monoclinic ZrO2 (P21/c), Ca on Zr's site next to Ge on Zr's site, charge -2 / DFT (r2SCAN) (remark: such values missed their lab check, which had only other elements) / initial-state Zr 3d BE shift vs. pristine bulk (one atom, 2.9 Å from defect center) -0.62 eV / initial-state Zr 3d BE shift vs. pristine bulk (one atom, 3.0 Å from defect center) -0.35 eV